First-principles data

formula	space group	case	method	remark	result
Hf2TiGeO8	P2, no. 3	neutral Ti_i center, 36 atoms/cell	SCAN+rVV10	-	total spin magnetic moment of the cell 2 μB; maximum spin magnetic moment on a single atom 0.866 μB
Ba3YSb3	C2/c, no. 15	Sr_Ba center (4-fold site), 1 out of 12	SevenNet-l3i5+D3(BJ) (machine-learned potential)	-	energy of substitution 0.06 eV
ordered Ag7Sn0.5Ge0.5	Amm2, no. 38	-	DFT (LDA)	-	electronic density of states near the Fermi level (within about 0.4 eV) 0.289 states/eV per atom
UFe2CSi	Cmcm, no. 63	(100)-oriented surface, film thickness 5.5 Å	DFT (PBEsol)	doubtful	γ_surf 2.90 J/m2
Pd3In	Pm-3m	-	DFT (r2SCAN)	-	electronic density of states near the Fermi level (within about 0.4 eV) 0.703 states/eV per atom
V4AuCuC2	P-6m2, no. 187	(11-20)-oriented surface, film thickness 4.3 Å	DFT (PBEsol)	-	γ_surf 2.75 J/m2
W6Mo	I4/mmm, no. 139	(001)-oriented surface, film thickness 11.0 Å	DFT (r2SCAN)	-	work function 4.10 eV
MgCd5Te6	P-4m2	As substituting for Te (site 1 of 3), 1 in 12	PBEsol+D3(BJ)	doubtful	total spin magnetic moment of the cell 0.401 μB; maximum spin magnetic moment on a single atom 0.082 μB